Crystal, Space group, Functional, Bulk modulus [GPa]
Mo1 Se4 Te4 W3, P-6m2, r2SCAN+rVV10, 46
As1 Ge2 P3 Zn2, C2, r²SCAN, 81